DFT results

[DFT-PBEsol] orthorhombic ZnHg3Te4 in Pmm2, no. 25: total-energy difference E − E(ordered I-42m) = 2.899 meV/atom
[DFT-PBEsol] orthorhombic Hg3MgSe4 in Amm2, no. 38: total-energy difference E − E(ordered I-42m) = -1.753 meV/atom
[DFT-r2SCAN] monoclinic MgCu2Cl4 in C2, no. 5 (remark: doubtful: it includes the strain energy of another functional's geometry): total-energy difference E − E(ordered I-42m) = -0.013 meV/atom
[DFT-HSE06] orthorhombic Cu3AsSe4 in Amm2, no. 38 (remark: doubtful: it includes the strain energy of another functional's geometry): total-energy difference E − E(ordered I-42m) = 110.1 meV/atom